CaYRhPd (F-43m) / r²SCAN / B0: 88 GPa
Sc6Mg5Zn (Cmmm) / r²SCAN / B0: 55 GPa
Ga1 Mg2 Rh5 Si2 (No. 127) / r²SCAN / B0: 173 GPa
I4 Mn1 Ni1 (No. 166) / r2SCAN+U+rVV10 / B0: 22 GPa
B2 Bi1 Lu1 O6 (No. 148) / r²SCAN / B0: 144 GPa
Ge6 Ti2 V1 (No. 21) / r²SCAN / B0: 132 GPa
Ba2 Bi1 Pd2 (No. 71) / r2SCAN+rVV10 / B0: 53 GPa
B6 Ba1 Ni12 (No. 166) / r²SCAN / B0: 173 GPa
Ni2 Rh2 Zn1 (No. 12) / r²SCAN / B0: 206 GPa
Bi1 Mn1 Se5 Sn2 (No. 36) / r2SCAN+rVV10 / B0: 23 GPa
CaRh4Zn8 (I4/mmm) / r²SCAN / B0: 120 GPa
In1 Sr2 Zn1 (No. 225) / r²SCAN / B0: 30 GPa
BaTi5O11 (P21/c) / r²SCAN / B0: 140 GPa
Be2(BO3)I (R-3c) / r²SCAN / B0: 85 GPa
Hf5Fe4Ir (P4/mmm) / r²SCAN / B0: 168 GPa
C2 Ge1 Nb4 Sb1 (No. 187) / r²SCAN / B0: 191 GPa
Al1 Mn5 (No. 65) / r²SCAN / B0: 86 GPa
Ga2 Pd3 S2 (No. 166) / r²SCAN / B0: 85 GPa
As2 Au2 Ba1 (No. 11) / r²SCAN / B0: 76 GPa
BaPdIn2 (Cmcm) / r²SCAN / B0: 45 GPa
Ag1 Ca1 Ge2 O6 (No. 15) / r²SCAN / B0: 68 GPa
Co2 F6 Mg1 (No. 146) / r2SCAN+U / B0: 70 GPa
Co1 Pd2 S4 (No. 74) / r²SCAN / B0: 120 GPa
Ag3 Au1 Mg4 (No. 166) / r²SCAN / B0: 76 GPa